Computed values

| Compound | Symmetry | Case | Theory | Remark | Total spin magnetic moment of the cell [μ_B] | Maximum site-projected spin moment [μ_B] |
|---|---|---|---|---|---|---|
| SnSSe | P63mc | substitutional Cl impurity at the Se site, 25% Cl doping | HSEsol | doubtful | 0.037 | 0.011 |
| MgPb2S2Se | P-3m1 | neutral Pb on the S site, 24 atoms/cell | DFT-LDA | doubtful: the moment doesn't fit the electron count, so bands are partly filled on this k-mesh | 1.611 | 0.773 |
| cubic K3Bi | Fm-3m | neutral Cu interstitial, 32-atom cell | r2SCAN meta-GGA | doubtful: the moment doesn't fit the electron count, so bands are partly filled on this k-mesh | 0.500 | 0.038 |
| CaB2N4H16 | C2/m | substitutional Cd impurity at the B site, 1 in every 6 substituted | rVV10 | - | 1 | 0.306 |
| Na3InCl6 | R3 | substitutional Pb impurity at the Na site (site 3 of 3), 1 in every 9 substituted | SCAN | - | 1 | 0.397 |
| SrB2PtO6 | R-3 | substitutional Ge impurity at the B site, 1 in every 8 substituted | LMBJ | - | 1 | 0.705 |
| Al2NP | P3m1 | substitutional Sn impurity at the P site (site 2 of 2), 1 in every 8 substituted | r2SCAN meta-GGA | doubtful: the moment doesn't fit the electron count, so bands are partly filled on this k-mesh | 0.556 | 0.024 |
| 1T-PtS2 | P-3m1 | substitutional Nb impurity at the Pt site, 1 in every 9 substituted | OFR2 | - | 0.997 | 0.479 |